Simulation summary

When KNa2Zn3Sb3 (P-6m2) is calculated with DFT-r2SCAN, the cell volume per atom is 27.7 Å3/atom.
We ran r2SCAN+rVV10 on Ta$_3$C$_2$ (R-3m, #166) and found that its cell volume per atom is 12.6 Å3/atom.